compound, symmetry, system, measured, method, work function [eV]
TiW2Re, Immm, (112) surface, -, PBEsol, 4.78
Bi3Se4, R-3m, (0001) slab, -, r2SCAN+D4, 4.63
orthorhombic PtSi, Pnma, (210) slab, PtSi (Pnma): work function = 4.97 eV, LDA, 5.35
BiAg3Se4, I-42m, (102) slab, -, r2SCAN+rVV10, 5.54
Mg2Ag6Ga3, P-1, (012) surface, -, r2SCAN, 4.30
Os2CoB2, P4/mbm, (201) slab, -, r2SCAN, 5.15
Ti2Ge, I4/mcm, (332) surface, -, r2SCAN, 4.19
Rh2Y, P6_3/mmc, (10-11) slab, -, r2SCAN+rVV10, 3.36
CaZrNi2As2, P63/mmc, "(10-13) surface, no spin", -, r2SCAN+rVV10, 3.68
Ta2NiSi2, C2/m, "(112) surface, no spin", -, r2SCAN, 4.77
SnRhMg3, Cmcm, (112) slab, -, PBEsol, 3.71
Sn2GaCo3, P6/mmm, (30-31) slab, -, r2SCAN, 4.50
Mg4Sr3Ge4, Immm, (011) slab, -, r2SCAN, 2.94
InY2Ge2, P4/mbm, (310) slab, -, r2SCAN, 3.54
Al3CuSm, I4mm, (110) slab, -, r2SCAN, 4.01
CuTb4S3, R-3m, (01-18) slab, -, r2SCAN, 2.77